Computed values

amorphous InGaZnO4 of low density (5.24 g/cm³), O atom (bonded to 2 In and 2 Zn; 3.53 Å from the defect) at an O vacancy (charge 0; the missing O was bonded to 2 In, 1 Ga and 1 Zn; nearest metals Ga at 1.6 Å, Zn at 1.7 Å, In at 2.5 Å, In at 3.2 Å and Ga at 3.8 Å) | r²SCAN (remark: such values missed their lab check; a learned potential made the glass) | ¹⁷O quadrupole coupling C_Q (eQV_zz/h) 1.16 MHz | ηQ 0.69